Simulation summary

GGA-PBEsol predicts that MoAl₅ (R32) (remark: without LO-TO splitting) has a highest phonon wavenumber at q = 0 (without LO–TO splitting) of 405 cm-1.
PET-OMat-S (machine-learned potential) gives Sc₄PdPtAl₂ (Pmm2) (remark: without LO-TO splitting) a highest phonon wavenumber at q = 0 (without LO–TO splitting) of 328 cm-1.
PET-OMat-S (machine-learned potential) predicts that In₂Al₄N₃Sb₃ (P3m1) (remark: without LO-TO splitting) has a highest phonon wavenumber at q = 0 (without LO–TO splitting) of 788 cm-1.
PET-OMat-S (machine-learned potential) gives Rb₂VBr₅ (I4mm) (remark: without LO-TO splitting) a highest phonon wavenumber at q = 0 (without LO–TO splitting) of 302 cm-1.
MACE-MPA-0 (machine-learned potential) gives Ca2Ni6GaC (R-3m) (remark: without LO-TO splitting) a highest phonon wavenumber at q = 0 (without LO–TO splitting) of 592 cm-1.
vdW-DF-C09 predicts that Na2Hg2CaBi2 (R-3m) (remark: without LO-TO splitting) has a highest phonon wavenumber at q = 0 (without LO–TO splitting) of 179 cm-1.
r2SCAN meta-GGA gives NaLiPb₂Cl₆ (R3) (remark: without LO-TO splitting) a highest phonon wavenumber at q = 0 (without LO–TO splitting) of 235 cm-1.
GGA-PBEsol predicts that BaWSe₃ (Pm3̄m) (remark: without LO-TO splitting) has a highest phonon wavenumber at q = 0 (without LO–TO splitting) of 234 cm-1.
MACE-MPA-0 (machine-learned potential) predicts that MnFe₂PdPt₂ (P4mm) (remark: not the ground state; without LO-TO splitting) has a highest phonon wavenumber at q = 0 (without LO–TO splitting) of 232 cm-1.
PET-MAD-S 1.6 (machine-learned potential) predicts that Au₆PbBi (Pmm2) (remark: doubtful: it relaxed to a cell whose proportions differ from the given one's by over 8%; without LO-TO splitting) has a highest phonon wavenumber at q = 0 (without LO–TO splitting) of 129 cm-1.
MACE-MPA-0 (machine-learned potential) gives Co4PdNi (Amm2) (remark: without LO-TO splitting) a highest phonon wavenumber at q = 0 (without LO–TO splitting) of 257 cm-1.
GGA-PBEsol predicts that TiPt2Al (P4/mmm) (remark: without LO-TO splitting) has a highest phonon wavenumber at q = 0 (without LO–TO splitting) of 344 cm-1.
HSE06 hybrid DFT gives LaAg₆Si₂ (P4/mmm) (remark: without LO-TO splitting) a highest phonon wavenumber at q = 0 (without LO–TO splitting) of 406 cm-1.
HSE06 hybrid DFT predicts that SrCuBi (P6̄m2) (remark: without LO-TO splitting) has a highest phonon wavenumber at q = 0 (without LO–TO splitting) of 162 cm-1.
GGA-PBEsol gives B2 CuZn (-0.75% isotropic strain within the (111) plane) (remark: without LO-TO splitting) a highest phonon wavenumber at q = 0 (without LO–TO splitting) of 219 cm-1.
MEAM (force field) predicts that Mn₂FeNi₃ (P4/mmm) (remark: without LO-TO splitting) has a highest phonon wavenumber at q = 0 (without LO–TO splitting) of 270 cm-1.
r2SCAN meta-GGA predicts that Li₆MoO₆ (R3̄) (remark: without LO-TO splitting) has a highest phonon wavenumber at q = 0 (without LO–TO splitting) of 761 cm-1.
MACE-MPA-0+D3(BJ) (machine-learned potential) gives LiLaS₂ (R3̄m) (remark: without LO-TO splitting) a highest phonon wavenumber at q = 0 (without LO–TO splitting) of 273 cm-1.
PET-MAD-S 1.6 (machine-learned potential) gives BaTeBr₆ (C2/m) (remark: without LO-TO splitting) a highest phonon wavenumber at q = 0 (without LO–TO splitting) of 187 cm-1.
PET-OMat-S (machine-learned potential) gives HfZnPd6 (P4/mmm) (remark: without LO-TO splitting) a highest phonon wavenumber at q = 0 (without LO–TO splitting) of 198 cm-1.
PET-OMAD-S (machine-learned potential) predicts that Ba₂ZnP₂ (Cmc2₁) (remark: without LO-TO splitting) has a highest phonon wavenumber at q = 0 (without LO–TO splitting) of 280 cm-1.
GAM predicts that Sn₂Ge₂SSe₃ (I4/mmm) (remark: without LO-TO splitting) has a highest phonon wavenumber at q = 0 (without LO–TO splitting) of 127 cm-1.
PET-MAD-S 1.6 (machine-learned potential) predicts that HfVSb (I4/mmm) (remark: without LO-TO splitting) has a highest phonon wavenumber at q = 0 (without LO–TO splitting) of 272 cm-1.
WC predicts that CuGaCl₄ (I4̄) (remark: without LO-TO splitting) has a highest phonon wavenumber at q = 0 (without LO–TO splitting) of 353 cm-1.